DFT results

Calculations on an O atom (bonded to 3 Ga; 2.67 Å from the defect) at an O vacancy (charge +2; the missing O was bonded to 3 Ga; nearest metals Ga at 2.1 Å, Ga at 2.5 Å, Ga at 2.8 Å, Ga at 3.1 Å and Ga at 3.2 Å) in non-crystalline In-Ga oxide of metal composition In:Ga = 1:5 with r2SCAN (remark: not checked against measurements; a learned potential made the glass; without the cell's charged background, about 0.2 eV higher per unit of positive charge; with the core hole its sign may differ) yield an initial-state chemical shift of the O 1s binding energy from its mean in the defect-free film of -0.14 eV and a change in the atom's initial-state O 1s binding energy on introducing the defect of 0.37 eV.
With HSE06 on r2SCAN+rVV10 geometries, we obtain for a substrate-free ZrO2 film 6 cation layers thick, cut parallel to the (100) plane of the non-polar Pbcn crystal (both surfaces with 1 × (2 F in place of one O) per 29 Å² cell each, indexed to a 5.0 Å × 5.6 Å × 5.2 Å cell) (remark: not checked against measurements; the Pbcn crystal isn't quite a minimum; the bare film is only metastable) an oxygen-to-fluorine substitution energy of the bare film per O replaced by 2 F (reactant HF, byproduct H2O, negative if favorable) of -2.877 eV and a change in ionization potential relative to the bare film (from the bulk VBM, averaged over both surfaces) of 1.21 eV.
Calculations on oxygen-doped wurtzite Al0.75Sc0.25N (6.25% of the anion sites) with 2.08% compensating cation vacancies ((0001)-oriented film at +1% biaxial strain, single Al35Sc12N45O3 special quasirandom structure, lowest unconstrained polarization-switching path found for 48 formula units) with r2SCAN (remark: not checked against measurements) yield a ferroelectric switching energy barrier of 61.7 meV per formula unit.
With r2SCAN molecular dynamics, we obtain for the recoil ejection of ZnCl from the surface of surface of amorphous InGaZnO4, initially bare, where 0.9 O per nm² are each replaced by 2 Cl (outward-normal kick to the whole ZnCl group incl. shared ligands, 2 Zn-O, 1 Zn-Cl and 1 Cl-Zn bonds to the surface, Zn 1.37 Å below the highest atom, 1.16 nm² cell, 0 K) (remark: not checked against measurements; a weaker kick sends it skimming sideways, and might free it in the end; a learned potential made the glass; the threshold for a recoil of one of its atoms alone could be quite different) a minimum recoil energy for ejection of 11.5 eV and an Eth(recoil)/E_removal(frozen atoms) of 1.73.
Calculations on Mg/Zr co-substituted wurtzite-type AlN with cation fractions x_Mg = 25% and x_Zr = 25% and the dopants successively filling adjacent cation planes normal to [0001] (Al24Mg12Zr12N48 cell at zero stress, uniform ferroelectric switching through the h-BN-like structure) with r2SCAN+rVV10 (remark: this method missed its lab check; real films switch at far lower fields) yield an intrinsic Ec from the steepest slope of the path (forward) of 11.3 MV/cm and an ideal coercive field from the steepest point of the switching energy profile, backward of 11.3 MV/cm.
Calculations on the reaction Mg* + 2 HCl(g) + CH3CN(g) → Mg vacancy holding 2 H + MgCl2(CH3CN)(g) at a top Mg atom (originally bonded to 5 O) on bare MgO(100) (1.41 nm² cell) with RPBE//r2SCAN+rVV10 (remark: not checked against measurements) yield an overall reaction energy per atom removed of -0.08 eV.
With DD-PBE0 on HSE06 geometries, we obtain for La on Zr's site next to interstitial H in HfZrO4 (Pc) (polar orthorhombic phase, Hf and Zr in alternate (001) planes, charge -1, spin 1/2, about C1 symmetry, nucleus: Hf with 7 O at 2.04 to 2.25 Å, 3.46 Å from the atom with the most spin) (remark: this charge is never the stable one) a site spin magnetisation (Voronoi-cell integration) of 0.009 electrons.
Calculations on an ordered monolayer of the silanetriol C11H24O3Si (O-H* + R-Si(OH)3 → O-Si(OH)2R* + H2O, R = undec-10-enyl) on 4H-SiC(0001) slab whose top Si atoms each carry one OH (molecules packed at 4.07 per nm², 1 to a cell) with BEEF-vdW on rev-vdW-DF2 geometries (remark: not checked against measurements; on the hexagonally stacked one of this polytype's two terraces; the silanes aren't cross-linked) yield an average reaction energy per adsorbate (uncoated surface and gas as reference, negative = favourable) of -0.61 eV.
With r2SCAN, we obtain for an iridium interstitial in Nb4N3 (No. 139) a q_Bader(Ir) of -1.41 e, an Ir site moment, m(Ir) of 0 μ_B, a trace of the relaxation volume tensor of 17.5 Å³ and a minimum Ir-Nb distance of 2.34 Å.
With HISS, we obtain for near-interface O interstitial in the m-ZrO2(001)/a-SiO2 stack (2.4 Å into the monoclinic ZrO2 from interface 1, bonded to 1 O at charge +2, bonded to 1 Si + 1 Zr at charge -2, Fermi level at the VBM of monoclinic ZrO2, against O2 molecules) (remark: one site in one model; includes a wider rearrangement of the stack; the defect moves or rebonds away from this site; not converged with the cell's size; its depth differs with its charge; not checked against measurements) a formation energy (q = +2) of -4.54 eV.
With r2SCAN+rVV10, we obtain for the band of the symmetric Si-C stretch of CH3 bonded to Si (one mode per cell) at the reacting site after the step O-H* + SiMe3(NMe2) → O-SiMe3* + HNMe2 on TiN(111) with 1 ML O in the next-layer N positions and H on one third of the O (simulation cell of 0.9 nm²) (remark: such values missed their lab check in r2SCAN+rVV10; an idealized termination; the product may have lower forms) a harmonic frequency of 632 cm-1 and a harmonic wavenumber with deuterium substituted for hydrogen of 568 cm-1.
With LAK on r2SCAN geometries, we obtain for an O atom (bonded to 3 In; 3.08 Å from the defect) at an O vacancy holding one H (charge -1; as H on metal; the missing O was bonded to 4 In; nearest metals In at 1.7 Å, In at 1.9 Å, In at 2.6 Å, In at 2.6 Å and In at 4.0 Å) in amorphous In-Ga-Zn oxide (In:Ga:Zn = 10:1:1) (remark: such values missed their lab check; a learned potential made the glass; it may ionize in a larger cell; metals trap two of the electrons, and in HSE06 such forms are almost never as stable as charge +1) a ¹⁷O quadrupolar coupling constant C_Q of 2.96 MHz.